Computed values

We ran ωB97M-V//ωB97X-D3(BJ) on gaseous MgH(OiPr) (name: hydrido(isopropoxo)magnesium) and found that its O 2p character of the vertically ionized orbital is 68 %, its H 1s character of the vertically ionized orbital is 15 %, its C 2p character of the vertically ionized orbital is 12 % and its RMS radius of the vertically ionized orbital is 1.4 Å.
When gaseous AlH(OH)2 (name: hydridodihydroxoaluminium) is calculated with ωB97M-V//ωB97X-D3(BJ), the O 2p character of the vertically ionized orbital is 68 %, the H 1s character of the vertically ionized orbital is 23 % and the RMS radius of the vertically ionized orbital is 1.8 Å.
We ran ωB97M-V//ωB97X-D3(BJ) on gaseous InF(OH)2 (name: fluorodihydroxoindium) and found that its O 2p character of the vertically ionized orbital is 98 % and its RMS radius of the vertically ionized orbital is 1.9 Å.
When gaseous PtO3 (name: platinum trioxide) is calculated with ωB97M-V//ωB97X-D3(BJ) (remark: spin-contaminated), the O 2p character of the vertically ionized orbital is 80 %, the Pt 5d character of the vertically ionized orbital is 19 % and the RMS radius of the vertically ionized orbital is 1.2 Å.